Simulation summary

NiAg2Cl4 (space group Imma, no. 74) was studied in HSE06 hybrid DFT, where its magnetic moment equals 0.0 Bohr magnetons per atom. Within rev-vdW-DF2, TeBr (space group C2/m) is found to have an atomic volume of 33 Å3/atom.